cubic BeCu (111) surface [Pm-3m], slab thickness 15.4 Å, 1×1 cell, relaxed, interplanar spacing at the cleavage plane 0.77 Å, terminations Cu and Be, Be side, Be site at depth 1.06 Å from the outermost atom
functional: r2SCAN
outward displacement from the ideal bulk position: 0.23 Å
magnitude of the lateral shift from the unrelaxed bulk position: 0.00 Å
QTAIM atomic charge: 1.41 e
minimum Be-Cu distance: 2.226 Å

hexagonal SiC (10-14) surface [P6_3mc], 4H polytype, 16.5 Å slab, relaxed in the 1×1 cell, cut between atomic planes 0.16 Å apart, with Si outermost on one side and C on the other, on the side cut with C outermost, for the outermost C atom
functional: r2SCAN
remark: may depend on the slab's thickness
outward displacement from the ideal bulk position: -0.43 Å
magnitude of the lateral shift from the unrelaxed bulk position: 0.81 Å
QTAIM atomic charge: -1.45 e
shortest C-C interatomic distance: 1.384 Å
local magnetic moment: 0.00 Bohr magnetons

cubic CdS (110) surface [F-43m], bulk cleaved between layers separated by 2.08 Å, 18.7 Å slab with Cd and S in each outermost layer, after relaxation in the 1×1 cell, S lying 2.25 Å inward of the outermost atom
functional: r2SCAN
outward displacement from the ideal bulk position: -0.03 Å
magnitude of the lateral shift from the unrelaxed bulk position: 0.01 Å
QTAIM atomic charge: -0.91 e
minimum S-Cd distance: 2.493 Å

orthorhombic ZrSi2 (101) surface [Cmcm], C49 structure, axes c < a < b, 13.0 Å slab, relaxed in the 1×1 cell, a cut that shares one atomic plane's atoms between the two sides, with Si outermost on one side and Zr and Si on the other, on the side cut with Zr and Si outermost, for the Zr atom 0.31 Å below the outermost atom
functional: r2SCAN
remark: may depend on the slab's thickness
outward displacement from the ideal bulk position: -0.13 Å
magnitude of the lateral shift from the unrelaxed bulk position: 0.02 Å
QTAIM atomic charge: 1.40 e
minimum Zr-Si distance: 2.617 Å